monoclinic ZrO2 (space group P21/c), La on Zr's site next to a vacancy of O, charge +2, spin 1/2, on the O site with 3 Zr at a mean 2.09 Å, about C1 symmetry, nucleus: Zr with 7 O at 2.04 to 2.62 Å, 2.62 Å from the atom with the most spin; r2SCAN on HSE06 geometries (remark: the isotropic part is numerically unsure by about 3 MHz; the isotropic part lacks core polarization; in a test radical the isotropic part was over 25% off the all-electron value); ⁹¹Zr isotropic hyperfine coupling constant: 2.50 MHz